Calculated properties

compound, space group, system, functional, result, experimental value
Na3PSe4, "I-43m, No. 217", same cell size and shape as Na3SbSe4, r2SCAN meta-GGA, lowest optical phonon at the zone centre (negative if imaginary) 51.77 cm⁻¹, -
CdSiCS, "P3m1, No. 156", -, SevenNet-0 (machine-learned potential), lowest optical phonon at the zone centre (negative if imaginary) 96.46 cm⁻¹, -
KNCO, "R3m, No. 160", -, GGA-PBEsol, lowest optical phonon at the zone centre (negative if imaginary) 115.9 cm⁻¹; mean electronic relative permittivity 2.078; long-wavelength refractive index (mean over directions) 1.442; birefringence (extraordinary less ordinary index) 0.232, -
CdZnSSe, P3m1, on the lattice of MgZnSSe, DFT-LDA, lowest optical phonon at the zone centre (negative if imaginary) 21.53 cm⁻¹, -
tetragonal YOCl, -, -, PET-OMat-S+D3(BJ) (machine-learned potential), lowest optical phonon at the zone centre (negative if imaginary) 96.94 cm⁻¹, -
GaInN2, "R-3m, No. 166", external pressure of 16 GPa, MACE-MPA-0 (machine-learned potential), lowest optical phonon at the zone centre (negative if imaginary) 133.2 cm⁻¹, -
3R-WS2, R3m, at 1.5 GPa, PBE+D3(BJ), lowest optical phonon at the zone centre (negative if imaginary) 299.4 cm⁻¹; mean electronic relative permittivity 12.23, "WS2 (3R, R3m) at ambient pressure: electronic permittivity = 6.8 (along c, from reflectance at 0.83 um, at liquid-nitrogen temperature)"
NaSi5, "P-421m, No. 113", -, PET-OMat-S (machine-learned potential), lowest optical phonon at the zone centre (negative if imaginary) 75.38 cm⁻¹, -
CdSiN2, "R3m, No. 160", ε_biax = +0.5% in the (0001) plane, PET-MAD-S 1.6 (machine-learned potential), lowest optical phonon at the zone centre (negative if imaginary) 126.9 cm⁻¹, -
2H delafossite AlCuO2, -, ε_biax = -3.6% in the (0001) plane, GGA-PBEsol, lowest optical phonon at the zone centre (negative if imaginary) 75.26 cm⁻¹, -
Ba2CdHgO4, Pmn21, -, MACE-MPA-0 (machine-learned potential), lowest optical phonon at the zone centre (negative if imaginary) 29.47 cm⁻¹, -
HfZr, P-6m2, "-4.5% biaxial strain in the (0001) plane, other dimensions held", PET-OMAD-S (machine-learned potential), lowest optical phonon at the zone centre (negative if imaginary) 37.38 cm⁻¹, -
SnSiO4, C2, -, MACE-MPA-0+D3(BJ) (machine-learned potential), lowest optical phonon at the zone centre (negative if imaginary) -36.33 cm⁻¹, -
MoWS2Se2, "P-6m2, No. 187", uniaxial strain ε = +2% along [1-100], r2SCAN+rVV10, lowest optical phonon at the zone centre (negative if imaginary) 23.93 cm⁻¹, -
Na4LiF5, R-3m, -, SevenNet-l3i5 (machine-learned potential), lowest optical phonon at the zone centre (negative if imaginary) 75.61 cm⁻¹, -
Hf2N, "P42/mnm, No. 136", ε_biax = +3.6% in the (001) plane, r2SCAN meta-GGA, lowest optical phonon at the zone centre (negative if imaginary) -26.06 cm⁻¹, -